## CoFe3PtNi (Pm)
PBEsol results
ΔHf: 0.0 eV/atom